First-principles data

Task: estimate the rev-vdW-DF2 result for the dissociation step *CH3C(O)2CHC(CH3)O → *CH3C(CH)O + *CH3C(O)O on the (0001) facet of Co.
Answer: C-C distance in the transition state (breaking bond) 1.96 Å, magnitude of the transition state's imaginary frequency (rigid slab) 294 cm-1, net Bader charge on the adsorbate in the transition state -1.72 e and zero-point correction to the forward barrier -0.05 eV